At the PBEsol level, the GeO4Si(110) surface [C222_1, orthorhombic] (5.0 Å film) shows an electron affinity (EA) of 4.15 eV.